compound	space group	case	theory	remark	electron work function [eV]	measured
(110) Ru₂GeSi surface	P4/mmm	slab thickness = 4.2 Å	rVV10	-	4.99	-
(112̄0) LaTiAl₄ surface	P6/mmm	slab thickness = 8.9 Å	DFT-PBE	-	3.96	-
(100) ReGe₂ surface	C2/m	slab thickness = 8.0 Å	DFT (LDA)	-	4.92	-
WGe2	I4/mmm	(110) surface, 14.0 Å film	DFT-PBE	-	4.32	-
SnSe₂ (tin diselenide)	-	Br dopant on a Se site in a sheet, 4.17% Br substitution	DFT-PBE	-	5.29	-
(001) B1 gadolinium nitride surface	-	slab thickness = 12.2 Å	DFT (LDA)	doubtful	3.12	-
Mo (molybdenum)	-	(001) facet, slab thickness = 9.5 Å	DFT-PBE	-	3.83	work function 4.4 eV (single crystal, (001) face)
(100) IrNiSi₂ surface	Pmn2₁	slab thickness = 3.5 Å	DFT-PBE	-	4.55	-
(100) Tl₂NiSnTe₄ surface	I4̄2m	slab thickness = 8.4 Å	DFT-PBEsol	-	4.73	-
Co (cobalt)	Fm3̄m	(001) facet, slab thickness = 8.7 Å	DFT-PBE	-	4.68	Co (fcc, Fm-3m): work function 5 eV
(112̄0) tr6-calcium disilicide surface	-	slab thickness = 7.7 Å	DFT-r2SCAN	-	3.55	-
(101̄0) ZrVN₂ surface	R3̄m	slab thickness = 5.4 Å	DFT-PBEsol	-	3.77	-
YNi2B2C	I4/mmm	(100) surface, 3.5 Å film	DFT-PBE	-	4.30	-
(001) Hf₃CN₂ surface	Immm	slab thickness = 9.6 Å	DFT-PBEsol	-	2.92	-
K (potassium)	-	film with its surfaces parallel to the (0001) planes, about 8 Å thick, with rubidium in place of the outermost potassium	DFT-PBE	-	2.28	-
(010) Zr₂NbCN₂ surface	Imm2	slab thickness = 6.8 Å	DFT-PBEsol	-	2.87	-